r²SCAN molecular dynamics run on free-standing single-layer hexagonal BN, one impact of a neutral 5 eV H atom, incident along the normal, on a line that passes 0.71 Å from B at the top and 0.73 Å from N at the top, slab at 0 K (remark: one trajectory, not a mean) finished: kinetic energy of the atoms that stay (at the run's end, after 81 fs) = 0.69 eV, gain in potential energy (at the run's end, after 81 fs) = 0.94 eV, energy carried off by the damping that stands for the surrounding solid (at the run's end, after 81 fs) = 0.02 eV
ωB97X-D3(BJ) run on gas-phase ligand exchange MoO2I2 + Al(N(CH3)2)3 → MoO2(N(CH3)2)I + Al(N(CH3)2)2I finished: transition-state entropy at 298 K and 1 bar (relative to the separated reactants, singlet path, step 2 of 2) = -211.2 J/(mol K), zero-point contribution to the transition-state enthalpy (relative to the separated reactants, singlet path, step 2 of 2) = 7.7 kJ/mol
DFT (r2SCAN) run on interstitial H near the a-HfO2/a-Al2O3 interface, 5.8 Å inside a-HfO2 from interface 1, coordinated by 1 O (q = +1) or 3 Hf (q = -1), E_F = E_V of a-HfO2, H2 molecule reference (remark: one site in one model; the H stays a proton, with its electrons on the stack's own atoms; not checked against measurements) finished: formation energy (charge 0) = 1.43 eV
hybrid DFT (HSE06) run on C-type yttrium(III) oxide, Hf_{Y}–F_{O} pair, charge -2, spin 1, on the Y site with 6 O at a mean 2.28 Å, about C1 symmetry, nucleus: F with 4 Y at 2.28 to 2.43 Å and 3 O at 2.56 to 2.61 Å, part of the defect, 4.16 Å from the atom with the most spin finished: net spin on the atom (in its Voronoi cell) = 0.023 electrons, net p spin on the atom (in its PAW sphere) = 0.002 electrons
optB88-vdW on rev-vdW-DF2 geometries run on Si(111) with a full monolayer of atomic H in atop positions, ordered monolayer of the alkene C13H24 (Si-H* + R-CH=CH2 → Si-CH2CH2R*, R = undec-10-enyl), 3.13 × 10¹⁴ molecules/cm², 2 per cell (remark: this kind of calculation missed its lab check; such changes were mostly too negative) finished: change in work function on coating (the step in the vacuum level, with no band bending) = -0.49 eV
DFT (r2SCAN) run on niobium monophosphide (NbP) (space group I41md), unsupported 0.66-nm-thick nanosheet with (112) faces, made, non-symmetric slab, 6 layers of atoms, niobium-terminated upper face decorated with ordered fluorine adatoms at an areal density of 3.4 nm⁻² (remark: magnetic here, unlike the bulk, perhaps spuriously) finished: height of F above the film's highest atom = 1.41 Å, shortest distance from adsorbed F to Nb = 2.15 Å
rev-vdW-DF2 run on the reaction Ir(acac)(CO)2* → Ir(CH3C(O)CC(CH3)O)(CO)2* + H* on Ir(211) precovered with 2.2 B per nm², 1.82 nm² cell, acac: acetylacetonate (remark: this method missed its lab check on clean surfaces' barriers) finished: activation barrier from the adsorbed reactant = 0.98 eV, energy of the transition state relative to the gas-phase reactant = -2.54 eV
RPBE//rev-vdW-DF2 run on reaction MoCp2Cl2(g) + 2 SiH(CH3)3(g) → Mo(s) + 2 SiCl(CH3)3(g) + 2 CpH(g) (remark: this method missed its lab check, putting depositions too far uphill) finished: electronic reaction energy = -1.35 eV, reaction free energy with each gas at 1 bar (200 °C) = -2.19 eV, reaction free energy with each gas at 1 bar (300 °C) = -2.37 eV, reaction free energy with each gas at 1 bar (400 °C) = -2.54 eV
r²SCAN + one-dimensional multiphonon theory with HSE06 coupling run on HfZrO4 (space group Pc), Ga on Hf's site next to a vacancy of O, on the O site with 2 Hf + 1 Zr neighbours at a mean 2.11 Å, net spin 0 μB at charge -1 and 1 μB at charge -2 (remark: such values missed their lab check badly, and real capture can be far faster) finished: direct multiphonon capture cross-section at 300 K (electron capture at charge -1) = 3.3e-18 cm²
ωB97X-D3(BJ) run on the transition state of the gas-phase abstraction NbF5 + GeH3 → NbF4 + GeH3F, doublet path finished: magnitude of the imaginary frequency = 155 cm-1, Nb-Ge distance (additional bond between the two reactants) = 2.81 Å, Nb-Ge Mayer bond order (additional bond between the two reactants) = 0.54, total Hirshfeld charge on the first reactant's atoms = -0.21 e, net spin population on the first reactant's atoms = 0.56
r²SCAN with a full core hole run on low-density amorphous structure of InGaZnO4 at 5.53 grams per cubic centimetre, O atom (neighbours Zn at 1.93 Å (which has 5 O), Zn at 1.95 Å (5 O), Ga at 1.98 Å (5 O), Zn at 2.36 Å (5 O)), no defects, quench #5, broadening = 1 eV, energy calibrated to expt. ZnO peak (remark: such values missed their lab check; a learned potential made the glass) finished: onset of the O K-edge absorption (where the cross-section reaches 0.25 Mb) = 531.84 eV, centroid of the O K-edge absorption (over 528 to 548 eV) = 538.82 eV, peak energy of the O K-edge absorption (1st of 3 peaks) = 533.9 eV, peak energy of the O K-edge absorption (2nd of 3 peaks) = 539.1 eV, peak energy of the O K-edge absorption (3rd of 3 peaks) = 542.2 eV
r²SCAN+rVV10//rev-vdW-DF2 run on bond scission of adsorbed CHOH that gives CH* and OH* on the Al-terminated (10-11) surface of Ni2Al3 (remark: not checked against measurements) finished: reaction energy (each species adsorbed separately) = -3.12 eV
DFT (r2SCAN) run on In-Ga-Zn oxide (amorphous, 2:1:3 metal atomic ratio), Zn atom (bonded to 4 O; 3.82 Å from the defect) at an O vacancy (charge 0; the missing O was bonded to 2 In, 1 Ga and 1 Zn; nearest metals In at 1.7 Å, Zn at 1.9 Å, Ga at 2.1 Å, In at 2.7 Å and Zn at 3.7 Å) (remark: such values missed their lab check; a learned potential made the glass) finished: quadrupole coupling C_Q of ⁶⁷Zn = -21.8 MHz, field-gradient asymmetry η = 0.62
optB88-vdW//rev-vdW-DF2 run on BHCl adsorbed on Rh(100) (remark: the same calculation in rev-vdW-DF2 missed its lab check; some starts fell apart, so it may be short-lived) finished: formation energy (against BH3(g), HCl(g) and H2(g)) = -2.67 eV
DFT (r2SCAN) run on dinickel silicide (Ni2Si) (space group Pnma), Mn_{Ni} center, most favorable crystallographically distinct site, rich conditions limited only by the pure elements or spontaneous vacancies, no other intermetallics or compounds included (remark: not checked against measurements) finished: solution energy (Ni-rich, Mn from bulk Mn) = 0.52 eV, solution energy (Si-rich, Mn from bulk Mn) = -0.27 eV
hybrid DFT (HSE06) run on monoclinic HfO2 (space group P21/c), Ba on Hf's site next to interstitial Cu, charge 0, spin 1/2, about C1 symmetry, nucleus: Hf with 7 O at 2.06 to 2.22 Å and 1 Cu at 2.55 Å, 2.55 Å from the atom with the most spin (remark: hardly checked against measurements for such a metal; the isotropic part lacks core polarization) finished: principal ¹⁷⁷Hf hyperfine value (smallest in size) = -5.13 MHz, principal ¹⁷⁷Hf hyperfine value (middle in size) = -5.44 MHz, principal ¹⁷⁷Hf hyperfine value (largest in size) = -6.19 MHz
RPBE run on Sb in hcp Ru at the symmetric tilt grain boundary with boundary plane (10-11) and rotation axis [1-210], 1 solute atom per 0.66 nm² (remark: only its sign in r2SCAN was checked against measurements) finished: Rice-Wang change in the work of separation per solute atom (negative if embrittling) (solute left where the cleavage finds it) = -2.48 eV
PBEsol ΔSCF on r²SCAN+rVV10 geometries run on hydroxylated α-cristobalite SiO2(101) (single silanols, 4.9 OH/nm²), C atom (in C8H21N2Sn; bonded to 3 C and Sn) of the adsorbed product of the step O-H* + Sn(tBu)(NMe2)3 → O-Sn(tBu)(NMe2)2* + HNMe2, coverage 0.61 × 10¹⁴ cm⁻² (remark: its lab check passed, but had no case like this; the product may have lower forms) finished: core-level C 1s binding energy (from the vacuum level of the adsorbate-free surface, calibrated to one measured line) = 290.89 eV
r²SCAN molecular dynamics run on initially bare TiN(100), then modified (N replaced by O: 2.8 per nm²), recoil ejection of TiO2 from the surface, kick along the outward normal to the group TiO2 as a whole with ligands that it shared with its neighbours, which has 3 Ti-N and 8 O-Ti bonds to the surface and whose Ti lies 0.22 Å below the highest atom, 0.71 nm² cell at 0 K, one trajectory after a recoil of 16.18 eV finished: rise of the TiO2 (at 8.63 fs) = 0.530 Å, rise of the TiO2 (at 17.86 fs) = 1.05 Å, rise of the TiO2 (at 27.6 fs) = 1.54 Å, rise of the TiO2 (at 40.03 fs) = 2.07 Å, rise of the TiO2 (at 53.67 fs) = 2.56 Å, rise of the TiO2 (at 69.93 fs) = 3.06 Å
RPBE on r²SCAN geometries run on initially bare Ge(100), with buckled dimers (p(2×2)), then modified (added Cl: 9.4 per nm²), recoil ejection of GeCl3 from the surface, kick along the outward normal to the group GeCl3 as a whole, which has 1 Ge-Ge bond to the surface and whose Ge lies 1.39 Å below the highest atom, 1.28 nm² cell at 0 K (remark: the same calculation in r2SCAN missed its lab check on differences between elements' cohesive energies) finished: frozen-atom removal energy (to take neutral GeCl3 far away with every atom frozen) = 1.34 eV
DD-PBE0 on HSE06 geometries run on rutile tin(IV) oxide (space group P42/mnm), Cr_{Sn} center, charge +2, spin 1, about C2v symmetry, nucleus: Sn with 6 O at 2.02 to 2.24 Å, 3.58 Å from the atom with the most spin, mean of 2 alike (remark: the isotropic part lacks core polarization) finished: isotropic ¹¹⁹Sn hyperfine coupling a = -26.0 MHz, axial ¹¹⁹Sn hyperfine coupling b (A∥ = a + 2b) = -0.83 MHz
DFT (r2SCAN) run on gallium monoarsenide (GaAs) (space group F-43m), Ge_Ga at the As core of the 90° Shockley partial dislocation, Burgers vector 1/6⟨112⟩, line along ⟨110⟩, glide plane (111), core structure: glide set, with the double-period reconstruction, one defect per 16.0 Å of line (remark: this method missed its lab check in Si; includes the potential of a charged line, which depends on the cell) finished: binding energy to the dislocation (positive if they attract, Fermi level 0.2 eV above the valence band) = -0.04 eV, binding energy to the dislocation (positive if they attract, Fermi level 0.82 eV above the valence band) = 1.38 eV
DFT (r2SCAN) run on zinc blende indium monophosphide (space group F-43m), Sr_{In} center, charge state -1 finished: displacement of Sr from the lattice site = 0.01 Å
r²SCAN+rVV10 run on zero-bias MIM junction of FE HfO2(001) (Pca2_1) with Mo(110) on both sides, 8 cation planes thick, bcc Mo strained to fit the film, abrupt single-domain model, polarization counted from cubic fluorite, with 1/2 O added and 1/2 H added for each outermost cation at its top interface, polarized toward the top interface, planes counted from the interface that the polarization points away from (remark: not checked against measurements) finished: density of states at the Fermi level in cation plane 1 = 0.092 per eV per cation, density of states at the Fermi level in cation plane 2 = 0.0054 per eV per cation, density of states at the Fermi level in cation plane 3 = 0.00029 per eV per cation, density of states at the Fermi level in cation plane 4 = 2e-05 per eV per cation, density of states at the Fermi level in cation plane 5 = 2.6e-05 per eV per cation, density of states at the Fermi level in cation plane 6 = 0.00037 per eV per cation